First-principles data

| Formula | Space group | Functional | Result |
|---|---|---|---|
| Cr2FeIr | No. 71 | r2SCAN | nearest neighbours (Cr–Cr) 2.59 Å; nearest neighbours (Fe–Ir) 2.59 Å |
| Rb2LiRhCl6 | No. 164 | r2SCAN+rVV10 | mean Bader charge (Rb) 0.88 e; mean Bader charge (Li) 0.90 e; mean Bader charge (Rh) 0.99 e; mean Bader charge (Cl) -0.61 e |
| C13H14FeO5 | No. 2 | r2SCAN+rVV10 | electrons per atom (filled shells, O 2p) 4.4; band centre from the valence band top (filled shells, O 2p) -5.35 eV |
| Y6RhP2Se3 | No. 12 | r2SCAN | states at the Fermi level 0.47 per eV per atom |